Computed values

- bare Co(0001) surface, surface Co atom (bonded to 9 Co, and to Cl of the adsorbate; level with the adsorbate-free surface's top heavy atom; one of 6 alike) beside reacted Si(nPr)Cl3 (split into C3H7ClSi (on Co) and 2 × Cl (on Co)), areal coverage of 1.19 per square nanometer: RPBE ΔSCF on r²SCAN+rVV10 geometries (remark: its lab check passed, but had no case like this; other products may be lower; about the mean of a spin-split line) Co 2p3/2 core-level shift with respect to the substrate line -0.22 eV
- clean CoSi2(111) with the surface stacking sequence Si/Co/Si, surface Co atom (bonded to 7 Si, and to Si of the adsorbate; 0.5 Å below the adsorbate-free surface's top heavy atom) beside reacted SiH2(NHtBu)2 (split into C8H21N2Si (on Co and Si) and H (on Co and Si)), areal coverage of 0.91 per square nanometer: PBEsol ΔSCF on r²SCAN+rVV10 geometries (remark: its lab check passed, but had no case like this; other products may be lower) Co 2p3/2 core-level shift with respect to the substrate line 0.15 eV
- dehydrated a-SiO2 (strained, exposed Si sites, 1.4 free OH nm⁻²), Co atom (in C7H5CoO2; bonded to 7 C, and to Si of the surface) of reacted CoCp(CO)2 (inserted into a surface Si-O bond), areal coverage of 0.69 per square nanometer: PBEsol ΔSCF on r²SCAN+rVV10 geometries (remark: not checked against measurements; one small patch, and a learned potential made the glass; the surface is metastable, as it has a lower form; other products may be lower; less sure for a transition metal in a compound) core-level Co 2p3/2 binding-energy shift (relative to Co bonded to 7 C in gaseous CoCp(CO)2) 0.38 eV